DFT results

r2SCAN gives orthorhombic Pd-Pt-Zn compound Pd3Pt3Zn2 in Pmmm (remark: metallic, and in good metals electrons carry most of the heat) a K/μ of 4.18, a longitudinal sound velocity of 4.26 km s⁻¹, a shear sound velocity of 1.81 km s⁻¹, a Debye velocity of 2.05 km s⁻¹, a Debye temperature θD of 249 K and an amorphous limit of the lattice thermal conductivity of 0.73 W/m-K.
As measured, CaF2 (Fm-3m) has an electronic permittivity of 2.04 and a size of the birefringence of 0.0025 (evaporated film, from columnar microstructure, optic axis normal to film). As measured, CaF2 (fluorite, Fm-3m) has a refractive index of 1.434 (visible light). r2SCAN shifted to the HSE06 gap predicts that Ni2In-type CaF2 has a refractive index in the long-wavelength limit of 1.53, an optical dielectric constant of 2.33, a n(589 nm) of 1.53, a long-wavelength birefringence of 0.046, a Δn at 589 nm of 0.047 and an Abbe coefficient of 95.
r2SCAN gives Zr6MoIr5 in Cmmm an unscreened Drude ħω_p of 4.89 eV, a smallest eigenvalue of the unscreened plasma frequency tensor of 4.61 eV, a lowest plasmon excitation energy of 11.76 eV, an αs (opaque sample) of 41 %, a visible transmittance T_vis at a film thickness of 10 nm of 22 % and a width of the energy range where the principal components of Re ε differ in sign of 0.00 eV.
r2SCAN predicts that orthorhombic yttrium aluminum boride (YAlB4) in Cmmm has a resistivity × MFP, worst axis of 42.7 ×10⁻¹⁶ Ω m².
r2SCAN shifted to the HSE06 gap predicts that cubic cobalt sulfide (Co3S4) in Fd-3m has an α at 589 nm (direct transitions only) of 3.5 per μm and a limiting efficiency of a 0.5-micrometre-thick solar cell based on the direct absorption spectrum of 14.4 %.
r2SCAN+rVV10 gives orthorhombic silver bismuth aluminum selenide (Ag2BiAlSe4) in Pmn21 a shortest Al–Se bond length of 2.36 Å, a shortest Ag–Se bond length of 2.62 Å and a shortest Bi–Se bond length of 2.72 Å.
r2SCAN gives orthorhombic Pb(OH)Br in Pnma a mean atoms-in-molecules (AIM) charge on Pb of 1.36 e, a mean atoms-in-molecules (AIM) charge on O of -1.24 e, a mean atoms-in-molecules (AIM) charge on H of 0.57 e and a mean atoms-in-molecules (AIM) charge on Br of -0.69 e.
r2SCAN gives Mg5Rh2Ir in I4/mmm a rhodium 4d density of states at the Fermi energy per eV per rhodium atom of 0.33 and an iridium 5d density of states at the Fermi energy per eV per iridium atom of 0.34.
r2SCAN gives tetragonal Mg-Rh-Pd compound Mg2RhPd in P4/mmm a bulk modulus of 116 GPa.
r2SCAN predicts that monoclinic La-Pd-Au-Sn compound LaPdAuSn2 in P21/m has a reflectance at 450 nm of 45 %, a reflectance at 550 nm of 51 %, a reflectance at 633 nm of 53 % and a reflectance at 650 nm of 53 %.
r2SCAN gives PdPt7Bi2As2 in I4/mmm a real dielectric function ε1(633 nm) of -9.7 and an absorptive part ε2 of the complex permittivity for 633 nm light of 20.
r2SCAN gives Y2RhSn4 in Amm2 a density of states at the Fermi level with spin-orbit coupling of 0.46 per eV per atom.